Computed values

HSE06 hybrid DFT run on regular Si–Si bond with an extra O near the interface of SiO2 on Si0.25Ge0.75(001) at its own relaxed lattice constant, Si0.25Ge0.75 side of interface 2, d = 0.7 Å (remark: one site in one model; shallow levels aren't counted) finished: stable charge from the valence band maximum to the conduction band minimum of Si0.25Ge0.75 = 0.00 e